Computed values

1. amorphous Ta$_{25.1}$Hf$_{4.1}$O$_{70.8}$: r²SCAN with HSE06's shift (remark: a learned potential made the glass) calculated E$_{g}$ (Tauc) 4.662 eV, index of refraction at 633 nm 2.076
2. amorphous iron-boron-phosphorus (69 at.% Fe, 7 at.% B and 24 at.% P): r²SCAN (remark: a learned potential made the glass) mass density 6.842 g/cm^3, mean coordination number 11.59, mean bond length ⟨d⟩ 2.504 Å, formation energy per atom -0.134 eV/atom
3. amorphous Hf$_{26.6}$La$_{4.8}$Si$_{2.7}$O$_{65.9}$: r²SCAN+rVV10 (remark: a learned potential made the glass) phonon heat capacity C$_{v}$(500 K) in the harmonic approximation 0.339 J/(g K), phonon heat capacity C$_{v}$(600 K) in the harmonic approximation 0.350 J/(g K)
4. amorphous Si$_{31.9}$Zr$_{3.5}$O$_{51.6}$N$_{12.9}$: r²SCAN+rVV10 (remark: a learned potential made the glass) average Born effective charge of N -2.09 e, average Born effective charge of O -1.80 e, average Born effective charge of Si 3.26 e, average Born effective charge of Zr 4.31 e
5. amorphous Sc2O3, F on O's site, mean over sites: HSE06 (remark: this method failed its lab check; a learned potential made the glass; the carrier often lies away from the defect) E(+/0) - E$_{VBM}$ 4.85 eV, E$_{CBM}$ - E(+/0) 0.64 eV, E(0/-) - E$_{VBM}$ 4.89 eV, E$_{CBM}$ - E(0/-) 0.59 eV, E(+/-) - E$_{VBM}$ 4.87 eV, E$_{CBM}$ - E(+/-) 0.62 eV
6. amorphous cobalt-niobium-boron-phosphorus (57 at.% Co, 15 at.% Nb, 12 at.% B and 16 at.% P): r²SCAN (remark: a learned potential made the glass) phonon heat capacity C$_{v}$(500 K) in the harmonic approximation 0.439 J/(g K), phonon heat capacity C$_{v}$(600 K) in the harmonic approximation 0.446 J/(g K)
7. amorphous Al$_{21.7}$O$_{65.2}$P$_{13}$: r²SCAN+rVV10 (remark: a learned potential made the glass) κ$_{min}$ (Cahill-Pohl, 300 K) 1.2 W/(m·K), glass-limit thermal conductivity from Cahill's formula for T ≫ Θ$_{D}$ 1.4 W/(m·K), v$_{L}$ 6.25 km/s, transverse sound velocity 3.60 km/s
8. amorphous SiN$_{1.333}$, cobalt interstitial: HSE06 (remark: this method failed its lab check in oxides; a learned potential made the glass; often metastable; the carrier often lies away from the defect) σ of ε(+3/+2) − E$_{VBM}$ over sites 0.30 eV
9. amorphous Si83Zr17 oxide: r²SCAN+rVV10 (remark: a learned potential made the glass) mass density 2.662 g/cm^3, elastic modulus (E) 70.450 GPa, ⟨CN_cation⟩ 4.233, mean bond length ⟨d⟩ 1.710 Å, formation energy per atom -3.054 eV/atom
10. amorphous Si$_{23.7}$Y$_{15.1}$O$_{43.4}$N$_{17.7}$: r²SCAN+rVV10 (remark: a learned potential made the glass; this method failed its lab check; its conductivities tend to be low) κ$_{AF}$(300 K) 0.797 W/(m·K), thermal diffusivity α at 300 K 0.374 mm²/s
11. amorphous Si$_{11.7}$Ti$_{10.1}$Nb$_{9.8}$O$_{68.3}$: r²SCAN+rVV10 (remark: a learned potential made the glass) mass density 3.427 g/cm^3, elastic modulus (E) 67.801 GPa, ⟨CN_cation⟩ 4.781, mean bond length ⟨d⟩ 1.821 Å, formation energy per atom -2.999 eV/atom
12. amorphous HfAl2O5, interstitial N, mean over sites: HSE06 (remark: this method failed its lab check; a learned potential made the glass) E(0/3-) - E$_{VBM}$ 2.96 eV, E$_{CBM}$ - E(0/3-) 2.77 eV